Computed values

DFT-r2SCAN predicts that Zn2ZrHf5O2 (Amm2) has a density of states N(E) averaged over approximately EF ± 0.4 eV of 0.559 states/eV per atom, a G_Hill of 89.98 GPa, a Young's modulus E in the Hill approximation of 226.8 GPa, a mixing energy relative to Zr3ZnO and Hf3ZnO in the Cmcm structure of 0.581 meV/atom, a ν_VRH of 0.260 and a longitudinal sound speed in the polycrystalline material of 4.876 km/s.

mBEEF predicts that barium iridate (10-10) (P63mc) (slab thickness = 19.8 Å) has a density of states N(E) averaged over approximately EF ± 0.2 eV of 0.467 states/eV per atom.

r2SCAN+rVV10 predicts that a neutral S vacancy (VS) (site 2 of 4) in Sn3PbS4 (Pm) (calculated in a cell of 32 atoms) has an average outward displacement of the defect's nearest neighbors of -0.283 Å and a largest displacement of a host atom of 0.345 Å.

DFT-r2SCAN gives the (10-11) surface of IrRhPd (P-3m1) (9.2 Å film) a density of states N(E) averaged over approximately EF ± 0.2 eV of 1.361 states/eV per atom.

DFT-r2SCAN gives a slab cut parallel to the (100) plane of InAg5Sr (ca. 7 Å thick, outermost silver exchanged for mercury) a computed VBM–CBM gap of 0.00 eV.

DFT-HSE06 gives AlCo3Mn2 (1 0 0) (Cmmm) (slab thickness = 7.9 Å) (remark: doubtful: it includes the strain energy of another functional's geometry) a surface energy σ of 1.36 J/m2.

PET-OMAD-S (machine-learned potential) predicts that Zn6Au2Pd (C2/m) has a V/N of 14.4 Å³/atom.

DFT-r2SCAN gives Pt2LaGe (1 1 0) (Pnma) (slab thickness = 7.7 Å) a surface energy σ of 1.09 J/m2.

r2SCAN+D3(BJ)+SOC gives the (110) surface of MgYCu2 (Fm-3m) (7.0 Å film) an E_vac − EF of 3.21 eV.

r2SCAN+SOC predicts that neutral Xe at an interstitial site (Xe(i)) in IrCaSr2 (Pnma) (32-atom supercell, referenced to the pure elements) (remark: doubtful: it includes the strain energy of another functional's geometry) has a ΔEf of 3.26 eV.

PET-OMat-S (machine-learned potential) gives Cu3NiCo (Cm) a G_Hill of 68.05 GPa, a Young's modulus E in the Hill approximation of 179.5 GPa, a ν_VRH of 0.319, a longitudinal sound speed in the polycrystalline material of 5.324 km/s, an isotropic aggregate VS of 2.745 km/s and a Debye temperature derived from elastic moduli of 407.4 K.

DFT (LDA) gives CuV3TiTa (R3m) a density of states N(E) averaged over approximately EF ± 0.4 eV of 1.218 states/eV per atom.

mBEEF predicts that a neutral O vacancy (VO) (3-fold site) in AgNaN2O4 (Fdd2) (32-atom supercell, referenced to the pure elements) (remark: doubtful: it includes the strain energy of another functional's geometry) has a ΔEf of 2.34 eV.

DFT-PBEsol predicts that a Pb dopant on an In site (PbIn) (site 1 of 2) in Al3In4N7 (I-4m2) (12.5% Pb substitution) has a computed largest gap near EF of 0.364 eV and a computed highest occupied to lowest unoccupied eigenvalue gap of 0.000 eV.

vdW-DF2 gives the (110) surface of Ba3LaS4 (P2/c) (11.1 Å film) (remark: doubtful: it includes the strain energy of another functional's geometry) a surface energy σ of 0.71 J/m2.

N12-SX predicts that TiLiCsF6 (P312) has a computed VBM–CBM gap of 6.93 eV.

r2SCAN+SOC gives BiAu3Mg2 (1 0 1) (P4/mmm) (slab thickness = 15.8 Å) an E_vac − EF of 3.87 eV.

DFT-PBEsol gives IrHfCa (1 0 0) (P4/nmm) (slab thickness = 11.2 Å) a density of states N(E) averaged over approximately EF ± 0.2 eV of 1.000 states/eV per atom.

r2SCAN+D3(BJ) predicts that a neutral Sc vacancy (VSc) (site 1 of 2) in BiSc2SbTe6 (Cm) (30-atom supercell, referenced to the pure elements) has a ΔEf of 5.51 eV.

r2SCAN+D3(BJ)-ATM predicts that Cs3H2F (0 0 1) (Immm) (slab thickness = 19.6 Å) has a surface energy σ of 0.28 J/m2.

DFT-PBEsol gives a Co dopant on an Ag site (CoAg) in AgLaSeTe (P21/c) (12.5% Co substitution) a computed highest occupied to lowest unoccupied eigenvalue gap of 0.098 eV and a computed largest gap near EF of 0.234 eV.

DFT (LDA) predicts that Bi2AsS2 (0 1 0) (C2/m) (slab thickness = 6.1 Å) (remark: doubtful: it includes the strain energy of another functional's geometry) has a surface energy σ of 0.77 J/m2.

rSCAN predicts that Ba6Au3As2P (Immm) (remark: doubtful: it includes the strain energy of another functional's geometry) has a formation energy from the elements of -1.09 eV atom⁻¹.

PBEsol+SOC predicts that substitutional Se (SeC) in carbon (Fd-3m) (substituted fraction x = 1/54) (remark: doubtful) has a total spin moment per cell of 0.309 μB and a maximum local spin moment of 0.040 μB.